Formula & Symmetry & System & Theory & Remark & Result \\
\hline
sapphire (Al$_{2}$O$_{3}$) & - & substitutional Hf on the Al site next to substitutional Ge on the Al site (Hf$_\text{Al}$–Ge$_\text{Al}$), -1 charge state, S = 1/2, symmetry close to C3 & DD-PBE0 on HSE06 geometries & - & total aluminum spin population 0.02 electrons; total germanium spin population 0.45 electrons; total hafnium spin population 0.14 electrons; total oxygen spin population 0.39 electrons \\
AlN & - & substitutional Ca on the Al site next to substitutional C on the N site (Ca$_\text{Al}$–C$_\text{N}$), defect charge -1, electron spin 1/2, point symmetry close to C_3v & PBEsol on HSE06 geometries & - & total aluminum spin population 0.06 electrons; total carbon spin population 0.66 electrons; total calcium spin population 0.09 electrons; total nitrogen spin population 0.20 electrons \\
cubic In$_{2}$O$_{3}$ & - & substitutional Mg on the In site next to substitutional Al on the In site (Mg$_\text{In}$–Al$_\text{In}$), net charge 0, electron spin 1/2, host In sites with 6 bonds to O averaging 2.18 Å and 6 averaging 2.19 Å, symmetry close to C1 & PBEsol on HSE06 geometries & a lower, rearranged state exists & total aluminum spin population -0.01 electrons; total indium spin population -0.01 electrons; total magnesium spin population 0.00 electrons; total oxygen spin population 1.02 electrons \\
rutile GeO$_{2}$ & P4$_{2}$/mnm, No. 136 & substitutional N on the O site next to substitutional Al on the Ge site (N$_\text{O}$–Al$_\text{Ge}$), +1 charge state, S = 1/2, symmetry close to C1 & HSE & this charge is never the stable one & total aluminum spin population 0.00 electrons; total germanium spin population 0.01 electrons; total nitrogen spin population 0.79 electrons; total oxygen spin population 0.20 electrons \\
zinc-blende SiC & - & substitutional B on the C site next to substitutional Al on the Si site (B$_\text{C}$–Al$_\text{Si}$), 3C structure, defect charge -1, electron spin 1/2, nearly C3v-symmetric & r²SCAN on HSE06 geometries & - & total aluminum spin population 0.14 electrons; total boron spin population 0.47 electrons; total carbon spin population 0.31 electrons; total silicon spin population 0.07 electrons \\
o-HfO$_{2}$ & Pca2$_{1}$, No. 29 & substitutional Y on the Hf site next to substitutional Al on the Hf site (Y$_\text{Hf}$–Al$_\text{Hf}$), -1 charge state, S = 1/2, symmetry close to C1 & r²SCAN on HSE06 geometries & this charge is never the stable one; the electron may be partly the host's own & total aluminum spin population -0.01 electrons; total hafnium spin population -0.01 electrons; total oxygen spin population 1.02 electrons; total yttrium spin population 0.00 electrons \\
cubic Y$_{2}$O$_{3}$ & Ia$\bar{3}$, No. 206 & H interstitial next to substitutional Al on the Y site (H$_\text{i}$–Al$_\text{Y}$), net charge 0, electron spin 1/2, host Y site with 6 bonds to O averaging 2.28 Å, symmetry close to C1 & HSE & this charge is never the stable one & total aluminum spin population 0.00 electrons; total hydrogen spin population 0.55 electrons; total oxygen spin population 0.44 electrons; total yttrium spin population 0.02 electrons \\
ZrHfO$_{4}$ & Pc, No. 7 & substitutional La on the Hf site next to substitutional Al on the Zr site (La$_\text{Hf}$–Al$_\text{Zr}$), polar o-phase, (001) planes stacked Hf/Zr/Hf/Zr, q = -1, spin state S = 1/2, local symmetry ~C1 & HSE & this charge is never the stable one & total aluminum spin population -0.01 electrons; total hafnium spin population -0.02 electrons; total lanthanum spin population 0.01 electrons; total oxygen spin population 1.02 electrons; total zirconium spin population 0.00 electrons \\
h-BN & - & N-on-B antisite next to substitutional Al on the B site (N$_\text{B}$–Al$_\text{B}$), q=+1, S=1/2, approx. C1, expt. lattice & r²SCAN on HSE06 geometries & - & total aluminum spin population 0.01 electrons; total boron spin population 0.10 electrons; total nitrogen spin population 0.88 electrons \\
alpha-quartz SiO$_{2}$ & - & substitutional Ga on the Si site next to substitutional Al on the Si site (Ga$_\text{Si}$–Al$_\text{Si}$), -1 charge state, S = 1/2, symmetry close to C1 & PBEsol on HSE06 geometries & - & total aluminum spin population -0.01 electrons; total gallium spin population -0.01 electrons; total oxygen spin population 1.01 electrons; total silicon spin population 0.00 electrons \\
ZrSiO4 & I41/amd & Al on Si's site next to N on O's site, charge +3, spin 1/2, about C1 symmetry & r²SCAN on HSE06 geometries & - & total aluminum spin population 0.00 electrons; total nitrogen spin population 0.69 electrons; total oxygen spin population 0.27 electrons; total silicon spin population 0.00 electrons; total zirconium spin population 0.03 electrons \\